[the study of doping limits (r2SCAN+rVV10, against HSE06's band edges)] B25 C6 N25 (Pm): n-type doping limit below the conduction-band bottom = -2.20 eV, p-type doping limit above the valence-band top = -2.99 eV, higher doping limit = -2.20 eV
[the study of doping limits (r2SCAN, against HSE06's band edges)] Cd1 Cu2 S2 Si1 Te2 (C2): n-type doping limit below the conduction-band bottom = 1.00 eV, p-type doping limit above the valence-band top = -0.12 eV
[the study of doping limits (r2SCAN, against HSE06's band edges)] B3 BeS: n-type doping limit below the conduction-band bottom = 0.08 eV
[the study of doping limits (r2SCAN, against HSE06's band edges)] Ga2 Mo1 O6 (P4₂/mnm): n-type doping limit below the conduction-band bottom = -0.47 eV, p-type doping limit above the valence-band top = 1.85 eV, lower doping limit = -0.47 eV
[the study of doping limits (r2SCAN, against HSE06's band edges)] Mg1 O3 Zn2 (P6₃mc): n-type doping limit below the conduction-band bottom = -1.44 eV, p-type doping limit above the valence-band top = 0.17 eV
[the study of doping limits (r2SCAN, against HSE06's band edges)] Au1 Cl1 Li2 O4 Sc2 (R3̄m): n-type doping limit below the conduction-band bottom = 2.70 eV
[the study of doping limits (r2SCAN, against HSE06's band edges)] Ag1 Na3 S4 Se4 Y4 (C2/m): n-type doping limit below the conduction-band bottom = 1.38 eV
[the study of doping limits (r2SCAN, against HSE06's band edges)] Al2 Cu2 Se3 Te1 (C2): n-type doping limit below the conduction-band bottom = 1.04 eV, p-type doping limit above the valence-band top = 0.02 eV
[the study of doping limits (r2SCAN, against HSE06's band edges)] In7 Ir8 K15 O30 (Cm): n-type doping limit below the conduction-band bottom = 2.49 eV
[the study of doping limits (r2SCAN, against HSE06's band edges)] Ag1 Cu1 Hg1 Se4 Si1 (I4̄): n-type doping limit below the conduction-band bottom = 0.08 eV, p-type doping limit above the valence-band top = 0.47 eV
[the study of doping limits (r2SCAN+rVV10, against HSE06's band edges)] B3 Sb1 Se6 (P1̄): n-type doping limit below the conduction-band bottom = 0.78 eV
[the study of doping limits (r2SCAN, against HSE06's band edges)] O5 Sc2 Ti1 (Cmc2₁): n-type doping limit below the conduction-band bottom = 0.49 eV, p-type doping limit above the valence-band top = 2.62 eV
[the study of doping limits (r2SCAN, against HSE06's band edges)] zircon-type LuVO₄ (I4₁/amd): n-type doping limit below the conduction-band bottom = -0.85 eV, p-type doping limit above the valence-band top = 0.91 eV
[the study of doping limits (r2SCAN, against HSE06's band edges)] ilmenite-type ZnTiO3 (R-3): n-type doping limit below the conduction-band bottom = 0.74 eV, p-type doping limit above the valence-band top = 2.01 eV
[the study of doping limits (r2SCAN, against HSE06's band edges)] Sr6ZrO8 (Fm-3m): n-type doping limit below the conduction-band bottom = -0.05 eV, p-type doping limit above the valence-band top = 1.63 eV
[the study of doping limits (r2SCAN+rVV10, against HSE06's band edges)] In3 S6 Sb1 (P2₁/m): n-type doping limit below the conduction-band bottom = 0.84 eV, p-type doping limit above the valence-band top = 0.78 eV